DFT results

According to r2SCAN+U, tetragonal CoSb2O4 in P4_2/m, No. 84 has a size of the spin moment per cobalt atom with spin-orbit interaction included of 2.61 Bohr magnetons.

According to r2SCAN, tetragonal Nb-W-Mn compound Nb2WMn in P4/mmm, No. 123 has a size of the spin moment per manganese atom with spin-orbit interaction included of 2.85 Bohr magnetons.

According to r2SCAN+U, trigonal actinium cobalt manganese oxide (Ac3CoMn2O9) in P-3m1, No. 164 has a size of the spin moment per cobalt atom with spin-orbit interaction included of 2.41 Bohr magnetons, a size of the spin moment per manganese atom with spin-orbit interaction included of 3.21 Bohr magnetons and a net spin moment with SOC of 9.99 μB per formula unit.

At the r2SCAN+rVV10 level, monoclinic cesium rubidium rhenium sulfide (CsRbReS4) in P2_1/m, No. 11 shows a size of the spin moment per rhenium atom with spin-orbit interaction included of 0.43 Bohr magnetons and a net spin moment with SOC of 0.97 μB per formula unit.

According to r2SCAN, rhombohedral lead titanium sulfide (PbTiS2) in R-3m, No. 166 has a size of the spin moment per titanium atom with spin-orbit interaction included of 0.26 Bohr magnetons and a net spin moment with SOC of 0.36 μB per formula unit.

At the r2SCAN level, Li5PuO5 in C2/m shows a size of the spin moment per plutonium atom with spin-orbit interaction included of 2.50 Bohr magnetons.

According to r2SCAN+U, trigonal BaFeAtO6 in P312, No. 149 has a size of the spin moment per iron atom with spin-orbit interaction included of 4.00 Bohr magnetons.

According to r2SCAN+U, rhombohedral strontium uranium chloride (SrUCl6) in R-3, No. 148 has a size of the spin moment per uranium atom with spin-orbit interaction included of 1.78 Bohr magnetons and a net spin moment with SOC of 1.90 μB per formula unit.